Within r2SCAN + spin-orbit coupling, valence-band holes in ordered Cs0.5Li0.5Br [P4/nmm] is found to have a 600 K Seebeck coefficient when doped to 1e+18 carriers per cubic centimeter of 716 uV/K, a 600 K Seebeck coefficient when doped to 1e+19 carriers per cubic centimeter of 517 uV/K, a 600 K Seebeck coefficient when doped to 1e+20 carriers per cubic centimeter of 320 uV/K and a 600 K Seebeck coefficient when doped to 1e+21 carriers per cubic centimeter of 130 uV/K. Within r2SCAN + spin-orbit coupling, electrons in D024 HfPd3 [P63/mmc] (remark: The undoped crystal's own electrons and holes change the coefficient by 10 μV/K or more up to 10²¹ per cm³ at 300 K, up to 10²¹ at 600 K and up to 10²¹ at 900 K, and the second set's often at heavier doping and lower temperature too. Those values, of which some even have their sign reversed, hang on the overlap, and on giving electrons and holes the same relaxation time. HSE06 gives these bands no gap) is found to have a 600 K Seebeck coefficient when doped to 1e+18 carriers per cubic centimeter of 4 uV/K, a 600 K Seebeck coefficient when doped to 1e+19 carriers per cubic centimeter of 4 uV/K, a 600 K Seebeck coefficient when doped to 1e+20 carriers per cubic centimeter of 4 uV/K and a 600 K Seebeck coefficient when doped to 1e+21 carriers per cubic centimeter of 5 uV/K. Within r2SCAN + spin-orbit coupling, valence-band holes in high-pressure orthorhombic FeP4 (remark: The undoped crystal's own electrons and holes change the coefficient by 10 μV/K or more up to 10¹⁸ per cm³ at 900 K, and the second set's often at heavier doping and lower temperature too. Those values hang on the gap, and on giving electrons and holes the same relaxation time. r2SCAN usually makes a gap too narrow. HSE06 gives these bands a gap of 1.81 eV) is found to have a 600 K Seebeck coefficient when doped to 1e+18 carriers per cubic centimeter of 677 uV/K, a 600 K Seebeck coefficient when doped to 1e+19 carriers per cubic centimeter of 479 uV/K, a 600 K Seebeck coefficient when doped to 1e+20 carriers per cubic centimeter of 285 uV/K and a 600 K Seebeck coefficient when doped to 1e+21 carriers per cubic centimeter of 118 uV/K. Holes in K6Si2O7 [P21/c] was studied in HSE06 + spin-orbit coupling (remark: The holes are so heavy that they may hop rather than move in bands, which the calculation assumes), where its 600 K Seebeck coefficient when doped to 1e+18 carriers per cubic centimeter equals 799 uV/K, its 600 K Seebeck coefficient when doped to 1e+19 carriers per cubic centimeter equals 600 uV/K, its 600 K Seebeck coefficient when doped to 1e+20 carriers per cubic centimeter equals 402 uV/K and its 600 K Seebeck coefficient when doped to 1e+21 carriers per cubic centimeter equals 201 uV/K.